GW (G₀W₀@r²SCAN) gives monoclinic silver antimony sulfide (C2/c, No. 15) (start: r²SCAN) a theoretical E_gap of 2.03 eV. In experiments on it, the band gap is 1.7 eV (miargyrite).
r2SCAN meta-GGA predicts that Dy2B4O9 (P-1) has a shear elastic modulus of 93 GPa and a Young's modulus of 235 GPa.
r2SCAN meta-GGA predicts that Cs₇MgPd₄I₂₄ (Cm, No. 8) (remark: the magnetic order is undecided) has a net magnetization of 0.01 μB per atom.
r²SCAN+rVV10 predicts that PtB₂₆N₂₇ (P1, No. 1) has a shear elastic modulus of 91 GPa and a Young's modulus of 222 GPa.